Computed values

TPSS run on Ca2NbN3 (C2/c, no. 15) (remark: doubtful: it includes the strain energy of another functional's geometry) finished: ΔH_f = -1.21 eV per atom
r²SCAN run on Ga3PAs2 (Cc, no. 9) finished: ΔH_f = -0.48 eV per atom
GAM run on Ga2GeO5 (Pnnm, no. 58) finished: ΔH_f = -1.67 eV per atom
TM run on InHBr (C2/m) (remark: doubtful: it includes the strain energy of another functional's geometry) finished: ΔH_f = -0.43 eV per atom